Calculated properties

* monoclinic HfO2 (space group P21/c), S on O's site next to interstitial O: hybrid DFT (HSE06) (remark: S_O–O_i(+4) has rearranged away from the named sites) metastable (+5/+4) charge transition level above the VBM 0.05 eV, metastable (+5/+4) charge transition level below the CBM 5.64 eV, metastable (+4/+3) charge transition level above the VBM 1.99 eV, metastable (+4/+3) charge transition level below the CBM 3.69 eV